First-principles data

Crystal & System & Method & Vacuum work function [eV] \\
\hline
Al2Cu & (001) thin film, parent-cubic {111} orientation, with a thickness of about 13 Å & DFT (PBEsol) & 4.20 \\